Q: What does transition-state theory on rev-vdW-DF2//r2SCAN+rVV10 give for triisobutylaluminium adsorbed on a full inhibitor layer of butanethiol (bound by BuSH → C4H9S* + ½ H2; 5.9 per nm²), less one molecule per cell, on Mo (110), bare (1.54 nm² cell, gas at 10 Pa) (remark: not checked against measurements; with estimated vibrations)?
A: The log10 of the equilibrium fractional coverage by the intact molecule, ignoring reactions (250 °C) is -10.1.

Q: What does transition-state theory on r2SCAN+rVV10 give for tetrakis(dimethylamido)hafnium adsorbed on a full inhibitor layer of (3-aminopropyl)triethoxysilane (bound by APTES → SiC7H18NO2* + C2H5O*; 1.3 per nm²) on W (110), bare (1.48 nm² cell, gas at 10 Pa) (remark: not checked against measurements; the reference layer relaxed to a lower form; with estimated vibrations)?
A: The log10 of the equilibrium fractional coverage by the intact molecule, ignoring reactions (250 °C) is -9.2.

Q: What does transition-state theory on r2SCAN+rVV10 give for tetrakis(dimethylamido)hafnium adsorbed on a full inhibitor layer of butyl(dimethylamino)dimethylsilane (bound by SiMe2(nBu)(NMe2) + H* → SiC6H15* + C2H7N; 2.5 per nm²) on amorphous HfO$_2$ surface with an OH density of 6.7 nm⁻² (1.19 nm² cell, gas at 10 Pa) (remark: not checked against measurements; one patch of a glass that a learned potential made; with estimated vibrations)?
A: The log10 of the equilibrium fractional coverage by the intact molecule, ignoring reactions (250 °C) is -9.0.

Task: estimate the transition-state theory on rev-vdW-DF2//r2SCAN+rVV10 result for H2 adsorbed on β-Si3N4(0001) with 6.0 OH and 6.0 NH per nm², carrying the product of O-H* + Mo(C6H6)2 → O-Mo(C6H6)(C6H6·H)* (1.50 nm² cell, gas at 10 Pa) (remark: not checked against measurements; the slab has a lower form).
Answer: log10 of the equilibrium fractional coverage by the intact molecule, ignoring reactions (250 °C) -7.7

Q: What does transition-state theory on optB88-vdW//r2SCAN+rVV10 give for bis(acetylacetonato)dicarbonylruthenium adsorbed on a full inhibitor layer of butanethiol (bound by BuSH → C4H9S* + ½ H2; 5.6 per nm²), less one molecule per cell, on bare TiN(100) surface (1.78 nm² cell, gas at 10 Pa) (remark: not checked against measurements; its electronic state is in doubt; the reference layer relaxed to a lower form; with estimated vibrations)?
A: The log10 of the equilibrium fractional coverage by the intact molecule, ignoring reactions (250 °C) is -8.0.

Task: estimate the transition-state theory on optB88-vdW//r2SCAN+rVV10 result for bis(hexafluoroacetylacetonato)copper adsorbed on a full inhibitor layer of butanethiol (bound by BuSH → C4H9S* + ½ H2; 6.1 per nm²) on bare Cu(111) (1.48 nm² cell, gas at 10 Pa) (remark: not checked against measurements; with estimated vibrations).
Answer: log10 of the equilibrium fractional coverage by the intact molecule, ignoring reactions (250 °C) -1.4

Q: What does transition-state theory on r2SCAN+rVV10 give for methoxo(methyl)bis(methylcyclopentadienyl)hafnium adsorbed on Si-H-terminated α-cristobalite SiO$_2$(101) (4.9 groups/nm²) (1.63 nm² cell, gas at 10 Pa) (remark: not checked against measurements)?
A: The log10 of the equilibrium fractional coverage by the intact molecule, ignoring reactions (250 °C) is -9.4.

Q: What does transition-state theory on rev-vdW-DF2//r2SCAN+rVV10 give for (cyclopentadienyl)tris(dimethylamido)hafnium adsorbed on a full inhibitor layer of butyl(dimethylamino)dimethylsilane (bound by SiMe2(nBu)(NMe2) → SiC8H20N* + ½ H2; 1.9 per nm²) on Ru (0001), bare (1.57 nm² cell, gas at 10 Pa) (remark: not checked against measurements; with estimated vibrations)?
A: The log10 of the equilibrium fractional coverage by the intact molecule, ignoring reactions (250 °C) is -9.6.